conversion of surface-bound cyclo[C(CC)CCC(CH)CHCH] to cyclo[C(C)CCC(CC)CHCH] by O adatoms, with OH* as co-product, on Ru(10$\bar{1}$5) by RPBE//rev-vdW-DF2 => activation energy relative to the separately adsorbed reactants 1.75 eV
*NH$_{3}$ + *I → *NH$_{2}$ + *HI on Mo(321) by rev-vdW-DF2 (remark: this method missed its lab check) => activation energy relative to the separately adsorbed reactants 1.50 eV
the reaction cyclo[C(CH2CH3)(O)CHCHCHCH]* + O* → cyclo[C(CH2CH3)(O)CHCCHCH]* + OH* on Rh(211) by rev-vdW-DF2 (remark: this method missed its lab check; a lower minimum lies just before the saddle) => activation energy relative to the separately adsorbed reactants 0.89 eV